Calculated properties

AlRh5Ti2 (Pbam), compare: mixture by DFT-PBEsol → V_PBEsol 13.73 Å^3/atom, PBEsol formation enthalpy ΔHf at 0 K -0.856 eV per atom
Au2Y(110) slab (I4/mmm) by DFT-r2SCAN → surface formation energy 1.00 J m-2
C6H12O(101) slab (Pc) by r2SCAN+rVV10 → surface formation energy 0.16 J m-2
Cu16MnS32Sn8Zn7 (I-4) by DFT-r2SCAN → bulk modulus K 77 GPa
Sr3CaS4 (Cmmm) by DFT-r2SCAN → ρ 3.38 g/cc, E_hull (compound itself excluded from the hull) 14 meV/atom, E_coh 4.86 eV per atom
indium monosulfide (InS) (Pnnm), point defect Ca_In by the study of a defect (r2SCAN, against HSE06's band edges) → defect formation energy (DFE) with EF at the center of the band gap, under defect-favoring growth conditions 2.28 eV
ordered Hg0.75Zn0.25Te (I-42m) by DFT-r2SCAN → cell volume per atom 33.5 Å^3/atom
silver gallium telluride (AgGaTe2) (I-42d), neutral point defect V_Ag by DFT-r2SCAN → total magnetic moment change ΔM upon vacancy formation 0.00 Bohr magnetons
CaFe2B6 (Immm) by DFT-r2SCAN → cell volume per atom 8.9 Å^3/atom
Mo4N3 (Imm2), point defect Be_i by DFT-r2SCAN → binding energy for single-Be insertion -2.16 eV, effective volume of one added beryllium atom 7.6 Å^3, change in total magnetic moment of the cell on adding one Be atom 0.00 Bohr magnetons
B3O6Sc (Ibam) by DFT-r2SCAN → magnetic moment 0.00 Bohr magnetons per atom
holmium oxysulfide (Ho2O2S) (P-3m1) by DFT-r2SCAN (remark: 4f levels left out) → calculated band gap 3.41 eV